Calculated properties

Q: What does GGA-PBEsol give for the (1 0 0) surface of SrScAs in No. 139 (6.6 Å thick layer)?
A: The specific surface energy is 0.89 J/m2.

Q: What does OFR2 give for the (1 0 1) surface of LaPd₄In₂ in No. 139 (13.1 Å thick layer) (remark: doubtful: it includes the strain energy of another functional's geometry)?
A: The specific surface energy is 1.13 J/m2.

Q: What does N12 give for the (101̄0) surface of HfPd₃Al₂ in No. 164 (3.8 Å thick layer) (remark: doubtful: it includes the strain energy of another functional's geometry)?
A: The specific surface energy is 1.88 J/m2.

Task: estimate the GGA-PBEsol result for the (1 0 0) surface of CdHg₂ZnS₄ in No. 121 (5.7 Å thick layer).
Answer: specific surface energy 0.75 J/m2

Task: estimate the AM05 result for the (0 1 0) surface of Cs₂In₂As₂O in No. 12 (8.7 Å thick layer) (remark: doubtful: it includes the strain energy of another functional's geometry).
Answer: specific surface energy 0.45 J/m2

Q: What does SevenNet-l3i5 (machine-learned potential) give for the (101̄0) surface of C14 Laves phase TiCr₂ (12.5 Å thick layer)?
A: The specific surface energy is 2.13 J/m2.

Q: What does HSE give for the (110) surface of W2Mo3 in I4/mmm (6.7 Å film) (remark: doubtful: it includes the strain energy of another functional's geometry)?
A: The specific surface energy is 3.59 J/m2.

Q: What does r2SCAN+rVV10 give for the (001) surface of CoGa2 in Cmcm (6.9 Å film)?
A: The specific surface energy is 1.69 J/m2.

Task: estimate the SevenNet-l3i5 (machine-learned potential) result for the (1 0 0) surface of NbAu in No. 67 (7.2 Å thick layer) (remark: doubtful).
Answer: specific surface energy 1.08 J/m2

Q: What does GGA-PBEsol give for the (1 0 0) surface of La₆CN₂ in No. 2 (10.7 Å thick layer)?
A: The specific surface energy is 0.85 J/m2.

Q: What does BEEF-vdW give for the (1 0 0) surface of MgLaIrGe₂ in No. 119 (8.3 Å thick layer) (remark: doubtful: it includes the strain energy of another functional's geometry)?
A: The specific surface energy is 1.21 J/m2.

Task: estimate the GGA-PBEsol result for the (11-20) surface of HgZnSeTe in P3m1 (4.3 Å film).
Answer: specific surface energy 0.16 J/m2